Computed values

Formula & System & Functional & Shortest Re–O(ligand) bond length [Å] & Longest bond length from Re to the ligand's O [Å] & Shortest bond length from Re to oxo [Å] & Longest bond length from Re to oxo [Å] \\
\hline
[ReO$_{3}$(O$_{2}$)]⁻(aq) & roughly trigonal bipyramidal, singlet, ligand bound by 2 O; ligand, in any protonation state: peroxide & B3LYP-D4/C-PCM with no outer waters & 1.939 & 1.982 & 1.724 & 1.739 \\